Simulation summary

YSc4N5 (C2/m) | PBEsol | formation energy from the elements -2.02 eV per atom
CdS (P63/mmc), (10-10) surface, 9.9 Å film | PET-OMAD-S+D3(BJ) (machine-learned potential) | surface energy per unit area 0.85 J/m2
triclinic ordered Al₀.₂₅In₀.₇₅Se (P1), 2D slab, 1 layer | r2SCAN+D3(BJ) | cleaving energy 0.33 J/m2
WSiGe (P3212), (0001) surface, 8.9 Å film | PBEsol | surface energy per unit area 1.79 J/m2
rhombohedral CuAl(112̄0) surface (R3̄m), 6.9 Å film | PBEsol | vacuum work function 4.40 eV
hexagonal MoTiN₂ (P6̄m2) | PBEsol | bulk elastic modulus 333 GPa
orthorhombic Au₂SiPSb (Amm2) | LDA | DOS within ~0.4 eV of E_F 0.389 states/eV per atom
chromium gallium carbide MAX phase, neutral vacancy on the carbon sublattice (V(C)), 32-atom cell, from the pure elements | PET-OMat-S (machine-learned potential) | E_f 1.09 eV